Compound & Symmetry & Functional & Result \\
\hline
Sr$_{6}$ZrO$_{8}$ & #225 & DFT-r2SCAN & volume 17.4 A^3/atom \\
La$_{2}$Au$_{3}$Sb & #25 & r²SCAN+rVV10 & elongation of the equilibrium crystal shape 1.01; degree of flatness of the equilibrium particle shape 1.31; Wulff-averaged surface energy 0.943 J/m2; formation energy of a 5-nanometer particle -0.746 eV/atom; sphericity of the equilibrium crystal shape 0.91 \\